1. TiNi2Pd [P4/mmm, No. 123]: r2SCAN unscreened plasma energy of free electrons 2.58 eV, least unscreened plasma energy over polarisations 2.46 eV, lowest plasmon 11.06 eV, plasmonic quality −ε1/ε2 at 633 nm 0.01, sunlight absorbed by an opaque piece 35 %, daylight through a 10 nm film 8 %
2. Mg8PdBi2 [C2/m, No. 12]: r2SCAN unscreened plasma energy of free electrons 3.81 eV, least unscreened plasma energy over polarisations 2.78 eV, lowest plasmon 11.95 eV, plasmonic quality −ε1/ε2 at 633 nm 0.03, sunlight absorbed by an opaque piece 39 %, daylight through a 10 nm film 20 %
3. Au6InGa [P4/mmm, No. 123]: r2SCAN unscreened plasma energy of free electrons 7.61 eV, least unscreened plasma energy over polarisations 7.47 eV, plasmonic quality −ε1/ε2 at 633 nm 1.3, sunlight absorbed by an opaque piece 24 %, daylight through a 10 nm film 37 %, width of hyperbolic range 0.00 eV
4. CaAg2Sn [Fm-3m, No. 225]: r2SCAN unscreened plasma energy of free electrons 4.84 eV, lowest plasmon 11.60 eV, plasmonic quality −ε1/ε2 at 633 nm 0.01, sunlight absorbed by an opaque piece 38 %, daylight through a 10 nm film 16 %, mean interband ε2 from 800 to 2500 nm 21